Q: What does r2SCAN + SOC give for LiTl2AgSe4 [I-4]?
A: The valence-band split-off energy is 0.25 eV, the spin-orbit-induced spin splitting in the valence band is 0.00 meV, the VB spin-splitting coefficient α is 0.09 eV Å, the SOC-induced conduction-band spin splitting is 0.00 meV and the spin-splitting parameter α of the conduction band is 0.15 eV Å.

Q: What does r2SCAN meta-GGA give for rhombohedral Au4 Th3 [R-3, no. 148]?
A: The colour parameter L* is 82, the CIELAB a* (+ red, − green) is -1, the b* is 10 and the CIELAB chroma C* is 10.

Task: estimate the r2SCAN+rVV10 shifted to the HSE06 gap result for C16H12ClFO3S [P-1].
Answer: refractive index extrapolated to infinite wavelength 1.80, optical permittivity ε_opt 3.23, real part of the complex refractive index at 589 nm 1.85, zero-frequency electronic birefringence Δn(0) 0.274, birefringence Δn at 589 nm 0.310 and Abbe number Vd 20

Q: What does r2SCAN meta-GGA give for monoclinic Al1 Rh2 Ti6 [C2/m, no. 12]?
A: The formation energy per atom is -0.48 eV/atom.

Q: What does r2SCAN+rVV10 give for TlCeAgS3 [Cmcm]?
A: The energy separation ΔE to the next valence band is 0.07 eV.

Task: estimate the HSE06 hybrid DFT result for rhombohedral Ba3 Cd1 O6 Ru1 [R-3c, no. 167].
Answer: calculated min. direct gap 1.79 eV

Task: estimate the r2SCAN meta-GGA result for tetragonal B4 Pr1 Ru4 [I4_1/acd, no. 142].
Answer: compression modulus 249 GPa

Q: What does r2SCAN meta-GGA give for monoclinic Cl4 I2 O6 Pb3 [C2/c, no. 15]?
A: The mean Bader atomic volume of lead is 21.7 Å³, the mean Bader atomic volume of iodine is 17.7 Å³, the mean Bader atomic volume of chlorine is 29.0 Å³ and the mean Bader atomic volume of oxygen is 14.9 Å³.

Task: estimate the r2SCAN meta-GGA result for tetragonal Au1 Ru1 Ta1 [I4mm, no. 107].
Answer: shear modulus of elasticity 79.1 GPa, modulus of elasticity in tension 212 GPa, Poisson's ratio ν 0.34, calculated density 16.2 g/cm³, bulk modulus B 222 GPa and elastic anisotropy (universal index) 2.4

Q: What does r2SCAN+rVV10 give for monoclinic Ca4 Cl5 P1 [C2/m, no. 12]?
A: The effective mass of electrons is 0.57 mₑ.

Q: What does HSE06 hybrid DFT give for monoclinic vanadium(III) oxyfluoride [P2_1, no. 4]?
A: The calculated min. direct gap is 2.33 eV.

Q: What does r2SCAN meta-GGA give for monoclinic Ir1 O5 P1 [C2/c, no. 15]?
A: The Ir 5d contribution to N(EF) in states per eV per Ir atom is 0.83, the P 3p contribution to N(EF) in states per eV per P atom is 0.011 and the O 2p contribution to N(EF) in states per eV per O atom is 0.16.

Task: estimate the r2SCAN meta-GGA result for sillenite bismuth silicon oxide.
Answer: mean Bader atomic volume of bismuth 20.9 Å³, mean Bader atomic volume of silicon 3.0 Å³ and mean Bader atomic volume of oxygen 14.6 Å³

Task: estimate the r2SCAN meta-GGA result for orthorhombic Au1 Co2 Sc6 [Immm, no. 71].
Answer: largest sphere-integrated spin magnetic moment 0.71 Bohr magnetons

Q: What does r2SCAN meta-GGA give for MgPd4Sn2 [R-3m]?
A: The product of resistivity and electron mean free path along the least favourable axis is 11.5 ×10⁻¹⁶ Ω m².

Q: What does r2SCAN meta-GGA give for tetragonal Mg1 Rh1 Ti1 Zn1 [P4mm, no. 99]?
A: The size of the Ti NMR quadrupolar coupling CQ is 9.43 MHz, the max. NQR freq. (Ti) is 2.02 MHz, the EFG tensor eigenvalue Vzz for Rh is -7.38 ×10²¹ V/m², the η of the EFG at Rh is 0.00, the EFG tensor eigenvalue Vzz for Zn is 1.68 ×10²¹ V/m² and the η of the EFG at Zn is 0.00.